Computed values

compound & space group & method & remark & total magnetic moment per atom [μ_B/atom] \\
\hline
Na2NiAl10O17 & R3m & r2SCAN meta-GGA & - & 0.00 \\
tetragonal ErMn2Si2 & I4/mmm & r2SCAN meta-GGA & 4f moments left out & 0.00 \\
tetragonal lutetium oxide iodide & P4/nmm & r2SCAN meta-GGA & - & 0.00 \\
monoclinic Ba2CBi & Cc & r2SCAN+rVV10 & - & 0.00 \\
MgPtMoO6 & P312 & r2SCAN meta-GGA & - & 0.00 \\
cubic CaRh & Pm-3m & r2SCAN meta-GGA & - & 0.00 \\
tetragonal Y10Rh3Pd27 & I4/m & r2SCAN meta-GGA & the magnetic order is undecided & 0.08 \\
monoclinic RbSbS3 & P21 & r2SCAN meta-GGA & - & 0.00 \\
tetragonal RaBa(O2)2 & P4/nmm & r2SCAN+rVV10 & - & 0.00 \\
tetragonal lithium aluminium oxide & I-42d & PBE0 & - & 0.00 \\
monoclinic Re17OsGeAs41 & Cm & r2SCAN+rVV10 & - & 0.00 \\
tetragonal Sc2Pt2SnSb & P-4m2 & r2SCAN meta-GGA & - & 0.00 \\